First-principles data

Calculations on orthorhombic AlInO3 (#74) with GW (G0W0 from PBE) yield a computed smallest direct gap of 3.502 eV. Calculations on orthorhombic Sn8CuAu (#21) (shear strain of +4.5% between the [100] and [001] directions) with DFT (r2SCAN) yield a density of states within about 0.2 eV of the Fermi level of 0.412 states/eV per atom, an energy relative to the unstrained cell of 4.673 meV/atom and a shear stress of 1.290 GPa. Calculations on orthorhombic AlCuAgPt (#47) with EAM (force field) (remark: doubtful: it relaxed to a cell whose proportions differ from the given one's by over 8%) yield a bulk modulus of 142 GPa. With PET-MAD-S 1.6 (machine-learned potential), we obtain for hexagonal GaZn5 (#187) (-1.5% axial strain in the [1-100] direction) a volume of 15 Å³/atom.